Crystal  Space group  Method  Energy offset between the first and second valence bands [eV]
monoclinic RuAsP  P2/m, #10  r²SCAN  0.40
rhombohedral CsK2InBr6  R3, #146  r²SCAN+rVV10  0.00
monoclinic Na3ErV2O8  P21/c, #14  r²SCAN  0.00
triclinic C17H14CuN3S  P-1, #2  r²SCAN+rVV10  0.17
C6H8Cl2N4S2  P21/c  r²SCAN+rVV10  0.12
orthorhombic Na(NH3)2NH2  C2221, #20  r²SCAN+rVV10  0.00
monoclinic Na4SnSi2Se6  C2, #5  r²SCAN  0.94
monoclinic Tl3TmY2Te6  C2/m, #12  r²SCAN+rVV10  0.92